Ca2HgF6 (calcium mercury fluoride) (P-3m1) / r²SCAN+rVV10 / heat of formation -3.41 eV atom⁻¹
Th2PON (Amm2) / HSE06 hybrid DFT / heat of formation -2.40 eV atom⁻¹
Na5Sb2H (Amm2) / DFT (PBEsol) / heat of formation -0.29 eV atom⁻¹
Na2MgGeS4 (I-42m) / r2SCAN meta-GGA / heat of formation -1.13 eV atom⁻¹
SrPtRh2O6 (Cmmm) / r2SCAN meta-GGA / heat of formation -1.34 eV atom⁻¹
SrNi12B6 (strontium nickel boride) (R-3m) / r2SCAN meta-GGA / heat of formation -0.35 eV atom⁻¹
LaGe3 (lanthanum germanide) (R-3m) / DFT (PBEsol) / heat of formation -0.56 eV atom⁻¹
HfN (P63/mmc) / r2SCAN meta-GGA / heat of formation -1.56 eV atom⁻¹ [experiment: HfN (cubic, Fm-3m): formation enthalpy -373.6 kJ/mol, or -1.936 eV/atom (298 K)]
intermetallic Zr9Pt11 (I4/m) / r2SCAN meta-GGA / heat of formation -1.10 eV atom⁻¹
Cd2NF (I41/amd) / r²SCAN+rVV10 / heat of formation -0.72 eV atom⁻¹
mercuric iodate (Hg(IO3)2) (P21/c) / r²SCAN+rVV10 / heat of formation -0.39 eV atom⁻¹
δ-aluminum oxyhydroxide (Pmn21) / r²SCAN+rVV10 / heat of formation -2.53 eV atom⁻¹ [experiment: AlO(OH) (boehmite, Cmcm): formation enthalpy -983.57 kJ/mol (298 K)]
intermetallic CaAl4 (I4/mmm) / r2SCAN meta-GGA / heat of formation -0.23 eV atom⁻¹
NaDyTi2O6 (P21/m) / r2SCAN meta-GGA / heat of formation -3.35 eV atom⁻¹
AuInO2 (gold indium oxide) (R-3m) / vdW-DF-cx / heat of formation -1.03 eV atom⁻¹
Co2GaAl (Fm-3m) / r2SCAN meta-GGA / heat of formation -0.36 eV atom⁻¹